Calculations on a V_O–H pair near the monoclinic HfO₂(001)/amorphous SiO₂ heterointerface (0.7 Å inside the m-HfO₂ layer, measured from interface 1) with HSE06 hybrid DFT (remark: one site in one model; the defect moves or rebonds away from this site; its rebonding leaves an atom further out short of a bond; includes a wider rearrangement of the stack; not checked against measurements) yield a binding energy (positive if bound) relative to interstitial H 4.7 Å into the monoclinic HfO2 (Fermi level at the CBM of monoclinic HfO2) of 0.56 eV.